First-principles data

Q: What does r²SCAN give for a substitutional Au impurity at the Co site (AuCo) in Fe7Co (space group Fmmm) (site fraction 1/4) (remark: doubtful: it relaxed to a cell whose proportions differ from the given one's by over 8%)?
A: The density of states within about 0.4 eV of the Fermi energy is 0.609 states/eV per atom, the degree of spin polarisation around EF is -54.40 %, the total spin magnetic moment of the cell is 83.34 μB and the highest spin magnetic moment among all atomic sites is 2.958 μB.